Computed values

compound & case & method & bond length between N and F [Å] & internuclear separation R(N–N) [Å] \\
\hline
gaseous N2F2 & name: difluorodiazene & ωB97X-D3(BJ) & 1.372 & 1.211 \\